Calculated properties

We ran r2SCAN meta-GGA on RhScSi (space group P-62m) and found that its formation energy is -1.14 eV per atom.